Simulation summary

Task: estimate the r²SCAN result for the (210) facet of ordered In0.25Al0.75P in P-43m (terminated by In (out of InAl) over P, half a plane of Al and P and, on the other side, terminated by half a plane of Al over P, Al (out of InAl) and P).
Answer: avg. surface energy γs 1.16 J m-2, energy of occupied surface states above the valence band maximum 0.13 eV, lowest empty surface level below the bottom of the conduction band 0.41 eV and mean surface stress (fxx + fyy)/2 (tension positive) 0.1 N/m

Task: estimate the r2SCAN with HSE06 band edges result for interstitial La in MoLa2O6 in I4_1/acd.
Answer: free-to-bound emission linewidth at room temperature (hole capture in charge state +2) 0.44 eV

Task: estimate the r2SCAN with HSE06 band edges result for S on Si's site in Ag2HgSiS4 in Pmn21.
Answer: (+1/+2) CTL above the VBM 0.34 eV, (+1/+2) CTL below the CBM 1.32 eV, (0/+1) CTL above the VBM 0.65 eV and (0/+1) CTL below the CBM 1.00 eV

Q: What does r²SCAN give for the (0001) surface of La2NiPd3Ga2 in P3m1 (ending in La over Pd, Ga, Pd, La and Pd and, on the other side, ending in Ni over Ga)?
A: The avg. surface energy γs is 1.12 J m-2 and the mean surface stress (fxx + fyy)/2 (tension positive) is 0.0 N/m.